Computed values

Q: What does r2SCAN meta-GGA give for interstitial P at the Σ7 (321)[-111] symmetric tilt grain boundary in bcc W (phosphorus at an areal density of one atom per 0.38 nm² of interface, tensile loading normal to the interface at 0 K, transverse lattice held constant, 60-site bicrystal with a minimum width of 5.5 Å and interfaces 13 Å apart, strain based on the impurity-free bicrystal's length) (remark: not fully relaxed)?
A: The radius of the largest cavity at a strain of 21%, from its centre to the nearest nucleus is 3.3 Å and the maximum transverse slip between neighbouring atoms at 21% strain is 3.0 Å.

Q: What does r2SCAN meta-GGA give for the Σ3 [1-10] symmetric tilt boundary on (111) planes in RuAl with the CsCl structure (tensile test normal to the boundary, 0 K, zero in-plane strain, 28-site bicrystal, min. width 4.2 Å, GB separation 12 Å, 450 eV cutoff, strain defined on the clean bicrystal length) (remark: not fully relaxed)?
A: The radius of the largest cavity at a strain of 18%, from its centre to the nearest nucleus is 3.0 Å and the maximum transverse slip between neighbouring atoms at 18% strain is 0.2 Å.